First-principles data

| formula | method | nearest-neighbour N_ads–Si_surf distance [Å] | longest C–H bond in the adsorbed species [Å] | intra-adsorbate C–N bond length [Å] |
|---|---|---|---|---|
| N(CH<sub>3</sub>)<sub>2</sub> on the mixed cobalt/silicon-terminated CoSi<sub>2</sub> (110) surface | rev-vdW-DF2 | 1.97 | 1.10 | 1.48 |